Calculated properties

LDA against the same structure predicts that BaNiP (Pnma) (compare: structure) has a LDA energy above the lower-energy polymorph in the trial report of 61 meV per atom.

LDA against the same structure gives NaCl-type SnAs (compare: structure) a LDA energy above the lower-energy polymorph in the trial report of -57 meV per atom.

LDA against the same structure gives Th2N2Te (P-3m1) (compare: structure) a LDA energy above the lower-energy polymorph in the trial report of 78 meV per atom.

LDA against the same structure gives the Lu-Pd compound Lu2Pd (I4/mmm) (compare: structure) a LDA energy above the lower-energy polymorph in the trial report of 92 meV per atom.

LDA against the same structure gives Ti2ZnN (P63/mmc) (compare: structure) a LDA energy above the lower-energy polymorph in the trial report of 52 meV per atom.

LDA against the same structure gives the Ba-Pd-Sn compound Ba2Pd2Sn (C2/c) (compare: structure) a LDA energy above the lower-energy polymorph in the trial report of 24 meV per atom.